DFT results

With LAK on r²SCAN geometries, we obtain for a Zn atom (with a share of the trapped electrons; neighbours O at 1.94, 2.03 and 2.03 Å; nearest metal Zn at 2.47 Å; 1.72 Å from the defect) at an O vacancy (charge 0; the missing O was bonded to 5 Zn; nearest metals Zn at 1.7 Å, Zn at 1.8 Å, Zn at 2.0 Å, Zn at 2.1 Å and Zn at 2.5 Å) in amorphous InZnO_x (In/Zn = 1/2) (remark: such values missed their lab check; a learned potential made the glass; it may ionize in a larger cell) a ⁶⁷Zn quadrupolar coupling constant C_Q of -12.3 MHz and an asymmetry parameter η of the electric field gradient tensor of 0.75.

Calculations on a Zn atom (bonded to 4 O; 3.11 Å from the defect) at interstitial H (charge -1; as a hydroxyl; nearest metals Zn at 2.4 Å, Zn at 2.5 Å, In at 2.7 Å, In at 3.0 Å and Zn at 3.1 Å) in amorphous In-Ga-Zn-O (In:Ga:Zn = 5:1:3) with LAK on r²SCAN geometries (remark: such values missed their lab check; a learned potential made the glass; it may ionize in a larger cell; metals trap two of the electrons, and in HSE06 such forms are almost never as stable as charge +1) yield a ⁶⁷Zn quadrupolar coupling constant C_Q of 15.4 MHz.

With r2SCAN meta-GGA, we obtain for a Zn atom (bonded to 4 O; 3.20 Å from the defect) at interstitial H (charge +1; as a hydroxyl; nearest metals Ga at 2.4 Å, Zn at 2.5 Å, Zn at 2.5 Å, Zn at 2.7 Å and Zn at 2.7 Å) in amorphous GaZnO_x (Ga/Zn = 1/2) (remark: such values missed their lab check; a learned potential made the glass; includes a lasting rearrangement of the glass; the sign means little, as η is near 1) a ⁶⁷Zn quadrupolar coupling constant C_Q of 4.9 MHz and an asymmetry parameter η of the electric field gradient tensor of 1.

With HSE06 on r²SCAN geometries, we obtain for a Zn atom (bonded to 4 O at 1.98 to 2.12 Å) in amorphous GaZnO_x (Ga/Zn = 1/5) (undefected host, quenched structure no. 3) (remark: such values missed their lab check; a learned potential made the glass) a ⁶⁷Zn quadrupolar coupling constant C_Q of -23.4 MHz.

Calculations on a Zn atom (bonded to 5 O at 1.92 to 2.33 Å) in amorphous In-Ga-Zn-O (In:Ga:Zn = 1:1:2) (undefected host, quenched structure no. 8) with HSE06 on r²SCAN geometries (remark: such values missed their lab check; a learned potential made the glass) yield a ⁶⁷Zn quadrupolar coupling constant C_Q of 23.4 MHz.

Calculations on a Zn atom (bonded to 5 O; 3.96 Å from the defect) at an O vacancy (charge 0; the missing O was bonded to 1 Ga and 3 Zn; nearest metals Zn at 1.5 Å, Zn at 1.6 Å, Zn at 1.9 Å, Ga at 1.9 Å and Zn at 3.7 Å) in amorphous GaZnO_x (Ga/Zn = 1/1) with LAK on r²SCAN geometries (remark: such values missed their lab check; a learned potential made the glass) yield a ⁶⁷Zn quadrupolar coupling constant C_Q of -23.1 MHz.

With HSE06 on r²SCAN geometries, we obtain for a Zn atom (bonded to 4 O at 1.89 to 2.15 Å) in amorphous In-Ga-Zn-O (In:Ga:Zn = 1:4:1) (undefected host, quenched structure no. 5) (remark: such values missed their lab check; a learned potential made the glass) a ⁶⁷Zn quadrupolar coupling constant C_Q of -31.2 MHz.

With LAK on r²SCAN geometries, we obtain for a Zn atom (bonded to 4 O; 2.59 Å from the defect) at an O vacancy with one H 3.7 Å away (charge -1; as H on metal; the missing O was bonded to 2 In and 2 Zn; the metals nearest to the vacant site are Zn at 1.8 Å, In at 2.0 Å, Zn at 2.3 Å, In at 2.7 Å and In at 3.4 Å) in amorphous In-Ga-Zn-O (In:Ga:Zn = 5:1:6) (remark: such values missed their lab check; a learned potential made the glass; it may ionize in a larger cell; metals trap two of the electrons, and in HSE06 such forms are almost never as stable as charge +1) a ⁶⁷Zn quadrupolar coupling constant C_Q of 21.3 MHz.